Computed values

| Compound | Symmetry | Theory | Bulk elastic modulus [GPa] |
|---|---|---|---|
| Ca2Cr2N3 | C2/m | r2SCAN | 115 |
| TbScGe | I4/mmm | r2SCAN | 76 |
| SrScSb | I4/mmm | r2SCAN+rVV10 | 48 |
| CdSiN2 | I-42d, tetragonal | r2SCAN | 193 |
| NbRhP2 | Pnma, orthorhombic | r2SCAN | 196 |
| Ta4NbB6 | Cmmm, orthorhombic | r2SCAN | 301 |
| AgGe2O2(AsO4) | C2/c, monoclinic | r2SCAN | 66 |
| C6H11O5N | P1, triclinic | r2SCAN+rVV10 | 24 |
| La3SbN2 | Pmmn, orthorhombic | r2SCAN | 69 |
| BiP4O12 | C2/c, monoclinic | r2SCAN | 42 |
| FeRhSi | P4/nmm, tetragonal | r2SCAN | 212 |
| Zr3RhS | Cmcm, orthorhombic | r2SCAN | 138 |
| Cd3ZnTe4 | P-43m | r2SCAN+rVV10 | 45 |
| ScRuPdIn | F-43m, cubic | r2SCAN | 153 |
| ordered Zr0.75Ti0.25Co2 | R3m, rhombohedral | r2SCAN | 168 |
| Rb2VBr2Cl4 | I4/mmm | r2SCAN+U+rVV10 | 18 |
| YMnC2 | Cmcm, orthorhombic | r2SCAN | 173 |
| TmRuGa3 | Pm-3m, cubic | r2SCAN | 126 |
| NiPt4Ag | P4/mmm | r2SCAN | 219 |
| Ho2SiO4Se | Pbcm | r2SCAN | 123 |
| ordered W0.375Mo0.625 | Pmm2, orthorhombic | r2SCAN | 290 |
| BaCo2(P2O7)2 | P-1, triclinic | r2SCAN+U | 57 |
| Ba2InGa2As4 | C2/m, monoclinic | r2SCAN+rVV10 | 48 |
| Y2Pt3AgGe4 | P-4m2 | r2SCAN | 133 |